Computed values

| Formula | Symmetry | Method | Bulk modulus [GPa] |
|---|---|---|---|
| Ba2Sr3Sb4 | No. 14 | r²SCAN+rVV10 | 35 |